DFT results

We ran r²SCAN+rVV10 on InTeSe (space group P21/c) and found that its ρ is 5.80 g/cm3, its energy above the lowest-energy combination of other phases is 105 meV atom⁻¹ and its cohesive energy is 3.01 eV/atom.